Simulation summary

According to DFT (r2SCAN), the (110) surface of Ti3WRu2 (P4/mmm) (8.7 Å film) has a calculated band gap of 0.00 eV.
At the hybrid DFT (HSE06) level, Na₃LiPtO₄ (Cm) (remark: doubtful: a missing or small moment may come from starting with too little spin, or none) shows a calculated band gap of 0.86 eV.
At the hybrid DFT (HSE06) level, a (10-10)-oriented ScAuIn surface (P6₃/mmc) (8.3 Å film) shows a calculated band gap of 0.00 eV.
At the M05 level, BaCu₂Te₂ (Pnma) shows a calculated band gap of 1.85 eV.